First-principles data

ZrTiAg in I4mm, uniaxial [100] strain of +2%
functional: PBEsol
minimum optical phonon frequency ω_min at the Γ point (imaginary modes negative): 125.8 1/cm

BaCaZnBi2 in Cmc2_1, under biaxial strain of +1% in the (001) plane
functional: r²SCAN
minimum optical phonon frequency ω_min at the Γ point (imaginary modes negative): 42.25 1/cm

Mg5ZrPd3Zn3 in Imm2
functional: r²SCAN
minimum optical phonon frequency ω_min at the Γ point (imaginary modes negative): 30.25 1/cm

rocksalt BaO in Fm-3m, under biaxial strain of -1% in the (001) plane
functional: PBEsol
minimum optical phonon frequency ω_min at the Γ point (imaginary modes negative): 51.23 1/cm

Y2Mn2CoCuGe4 in C222
functional: r²SCAN
minimum optical phonon frequency ω_min at the Γ point (imaginary modes negative): 54.15 1/cm

Cs2ZrCl4Br2 in C2/m
functional: PBEsol
minimum optical phonon frequency ω_min at the Γ point (imaginary modes negative): 33.24 1/cm
direction-averaged optical dielectric constant: 3.344
mean long-wavelength refractive index: 1.829

Ga2Se2Te in I4_1md, uniaxial [001] strain of -2%
functional: PBEsol
minimum optical phonon frequency ω_min at the Γ point (imaginary modes negative): 39.15 1/cm
mean κ_lat (T = 300 K): 1.691 W m-1 K-1
κph(300 K) perpendicular to the c axis: 1.750 W m-1 K-1
κL along the c axis at room temperature: 1.574 W m-1 K-1
average lattice thermal conductivity of the isotopically pure crystal at room temperature: 1.709 W m-1 K-1

LaAgTe in P4/nmm, uniaxial [100] strain of -0.75%
functional: PET-MAD-S 1.6 (machine-learned potential)
minimum optical phonon frequency ω_min at the Γ point (imaginary modes negative): 36.34 1/cm

TaPt2S3Se3 in P3m1, uniaxial [1-100] strain of -1.6%
functional: r²SCAN+D3(BJ)
minimum optical phonon frequency ω_min at the Γ point (imaginary modes negative): 20.91 1/cm

GaAlN2 in P4/mmm
functional: r²SCAN
minimum optical phonon frequency ω_min at the Γ point (imaginary modes negative): 237.9 1/cm

CuAgGa2Se2Te2 in P1, on the lattice of CuAgAl2Se2Te2
functional: PBEsol
minimum optical phonon frequency ω_min at the Γ point (imaginary modes negative): 42.07 1/cm

AlIn3P2AsSb in P1, uniaxial [010] strain of -1%
functional: HSE06
minimum optical phonon frequency ω_min at the Γ point (imaginary modes negative): 62.13 1/cm